Calculated properties

[r2SCAN+rVV10] ordered PdSe0.5S1.5 (#7), neutral palladium vacancy defect (Vac_{Pd}) (site 2 of 2), 24-atom simulation cell, with respect to the elemental phases: formation energy = 1.95 eV
[PET-OMat-S (machine-learned potential)] ordered Sr2Pd3ZnAl3.5Ga0.5 (#121): bulk modulus = 71 GPa
[HSE06] Cu3PdLa2As4 (#115), barium at the lanthanum position (Ba_{La}), 1/8 substitution: density of states within about 0.4 eV of the Fermi level = 0.214 states/eV per atom
[MACE-MPA-0 (machine-learned potential)] VCrTlI6 (#149), (11-20) slab, film thickness 7.1 Å: surface energy = 0.11 J/m2
[r²SCAN] RuB (P63/mmc), (10-10) surface, 9.8 Å film: work function = 5.08 eV
[r²SCAN] Mn4SnO8 (C2/m), P substituting for O (site 2 of 3), 1 in 16 (remark: not the ground state): net spin moment of the cell = 33 μB, largest spin moment on one atom = 4.349 μB
[r²SCAN] ordered Ba2C2Br0.5Cl0.5 (#5): volume = 27.3 Å³/atom
[optPBE-vdW] ordered Mg0.2Cd0.4Zn0.4Se (#160), (11-20) slab, film thickness 8.3 Å (remark: doubtful: it includes the strain energy of another functional's geometry): surface energy = 0.41 J/m2
[HSE06] Nb2Ti5 (#15), (001) slab, film thickness 8.0 Å: work function = 3.39 eV
[HSE06+D3] Zr2HfS3Se3 (#146), two-dimensional structure, 2-layer-thick film: mean electron effective mass = 0.43 m_e
[PBEsol+D3(BJ)] Ba2AuN (R3m), (11-20) surface, 4.0 Å film: electron affinity = 1.10 eV
[HSE06] ordered Ba2SeI0.5Br0.5 (#10), tellurium at the selenium position (Te_{Se}) (site 2 of 2), 1/8 substitution: substitution energy = 0.64 eV
[PBEsol] MgCaP (#139), zinc at the magnesium position (Zn_{Mg}), 1/10 substitution: calculated gap between filled and empty levels = 0.000 eV
[HISS] vacancy-ordered double perovskite rubidium hexabromopalladate(IV), (110) slab, film thickness 7.3 Å: ionization energy = 7.68 eV
[MACE-MPA-0 (machine-learned potential)] RhIr (#59), neutral iridium vacancy defect (Vac_{Ir}), 32-site supercell, μ_Ir at the Ir-rich limit: formation energy = 2.01 eV
[PBEsol] Zn5SeTe4 (Cm), (010) surface, 4.2 Å film: electron affinity = 3.02 eV
[DD-r2SCANH] BiLaO4 (#14): calculated gap between filled and empty levels = 2.680 eV
[r2SCAN+rVV10] thortveitite (Sc2Si2O7) (C2/m), Cr substituting for Si, 1 in 8: substitution energy = 3.37 eV
[r²SCAN] Bi2Pd4InSb (#44): mean distance from Bi to its 6 nearest neighbours = 2.815 Å
[SevenNet-l3i5 (machine-learned potential)] AlCoRh2 (#225): formation energy = -0.49 eV/atom
[OFR2] InV2 (#139): density of states within about 0.2 eV of the Fermi level = 0.678 states/eV per atom, mean Fermi velocity = 3.576 10⁵ m/s
[HSE06] PtCu2, (001) film, about 11 Å thick, with Ag for the outermost Cu: work function = 5.07 eV
[r²SCAN] Ga5AlAu3La3 (#8): volume = 22.3 Å³/atom
[HSE06] InCu6O8 (#225): density of states within about 0.4 eV of the Fermi level = 0.334 states/eV per atom, shear modulus (Hill average) = 41.23 GPa, Young's modulus (Hill average) = 113.1 GPa, elastic constant C11 = 204.9 GPa, elastic constant C12 = 118.8 GPa, elastic constant C44 = 40.04 GPa
[HSE12s] PbCO2Cl (#12): calculated smallest direct gap = 4.632 eV
[r²SCAN] PtNiNb4 (#99): transverse speed of sound in a polycrystal = 2.319 km/s, elastic Debye temperature = 306.4 K
[PBEsol+DMFT] VWS3Se (#156): largest lasting moment of a d shell in the paramagnet = 0.518 μB, largest instantaneous moment of a d shell = 1.849 μB
[HSE06] SrLi2Na2P2 (#166), (11-20) slab, film thickness 4.4 Å: mean distance to the nearest neighbour = 2.586 Å, distance between the film's outermost nuclei = 2.537 Å, shortest distance between two atoms = 2.346 Å
[MACE-MPA-0 (machine-learned potential)] InZr2 (#12): bulk modulus = 96 GPa
[PBEsol] Ni3PdLa2As4 (#115): volume = 17.2 Å³/atom
[HSE06] Sn3Pt2MgSr2 (#8), (010) slab, film thickness 8.8 Å: work function = 3.71 eV
[PET-OMAD-S (machine-learned potential)] Mo2RuTe4 (P-1): formation energy = -0.25 eV/atom